DFT results

Q: What does GFN1-xTB (tight binding) give for Si$_2$GeN$_4$ [P2$_1$/m] (+1% uniaxial strain parallel to [100])?
A: The mean electron mass is 1.09 electron masses.

Q: What does PBE+U give for Mn$_5$V$_2$SbO$_{12}$ [C2/m]?
A: The energy of formation is -2.05 eV per atom.

Q: What does PBE give for YMn6Sn6 [P6/mmm, No. 191] (-1.2% [0001] uniaxial strain)?
A: The mean transverse strain is 0.194 %.

Q: What does SevenNet-0 (machine-learned potential) give for Ni$_6$GeSi$_2$ [P$\bar{6}$2m]?
A: The volume is 11.5 Å³ per atom.

Q: What does PBE give for Li$_2$NbOsO$_6$ (lithium niobium osmium oxide) [R3] (ε$_{biax}$ = -2.4% in the (0001) plane)?
A: The volume is 10.3 Å³ per atom.

Task: estimate the r²SCAN result for WNbCN [Pmma].
Answer: calculated band gap 0.00 eV

Experiment gives unstrained Hf3N4 (cubic Th3P4 type, I-43d) a band gap of 1.8 eV (nearly direct; spectroscopy combined with theory, soft X-ray spectroscopy).
Task: estimate the PBEsol result for Hf$_3$N$_4$ (hafnium(IV) nitride) [I$\bar{4}$3d] (ε$_{biax}$ = +2.4% in the (001) plane).
Answer: calculated smallest direct gap 1.810 eV

Experiment gives unstrained GeO2 (hexagonal, α-quartz type, P3121) a density of 4.228 g/cm³. Experiment gives unstrained GeO2 (α-quartz type, P3121) a = 4.987, c = 5.652 Å (299 K).
Q: What does PBE give for quartz-type germania (ε$_{biax}$ = -0.75% in the (11$\bar{2}$0) plane)?
A: The lattice constant a is 5.067 Å, the lattice constant c is 5.723 Å, the density is 4.069 g/cm³, the mean distance to the nearest neighbour is 1.765 Å, the shortest distance from Ge to its first shell of neighbours is 1.764 Å and the longest distance from Ge to its first shell of neighbours is 1.770 Å.